Calculated properties

We ran r2SCAN on HSE06 geometries on Mg on B's site next to Si on B's site in BN (space group F-43m) (charge +1, spin 1/2, about Cs symmetry, nucleus: B with 4 N at 1.53 to 1.56 Å, 1.53 Å from the atom with the most spin, mean of 2 alike) and found that its nuclear quadrupole coupling constant of ¹¹B is 0.33 MHz and its net unpaired spin inside the atomic Voronoi polyhedron is -0.004 electrons.